Within r²SCAN, a neutral barium monovacancy (V(Ba)) in Au4 Ba1 Pd2 (I4/mmm) (28-atom supercell, referenced to the pure elements) (remark: doubtful: two programs disagree under PBEsol) is found to have a formation energy of 3.94 eV.

Within PET-OMAD-S (machine-learned potential), Cu1 Sc3 (Immm) is found to have a volume of 19.9 Å³ per atom.